When the substitutional-interstitial Mn-H pair (Mn on the Cu site) in Cu (copper) (Fm-3m, No. 225) (108-site cell, d_pair = 3.13 Å, 3 host neighbors in common, CN(H–Cu) = 6) is calculated with RPBE on rescaled r2SCAN geometries (remark: not checked against measurements), the pair binding energy (positive when binding is favorable) is -0.028 eV.